We ran HSE06 on r2SCAN geometries on an In atom (bonded to 6 O; 3.93 Å from the defect) at an O vacancy holding one H (charge +1; as H on metal; the missing O was bonded to 1 Ga and 2 Zn; nearest metals Ga at 1.5 Å, Zn at 2.0 Å, Zn at 2.6 Å, Ga at 2.9 Å and Ga at 2.9 Å) in a-InGaZnO4 cooled at a rate of 3 × 10¹² K/s (remark: such values missed their lab check, which had only other elements; a learned potential made the glass; includes a lasting rearrangement of the glass) and found that its quadrupole coupling C_Q of ¹¹⁵In is 203 MHz.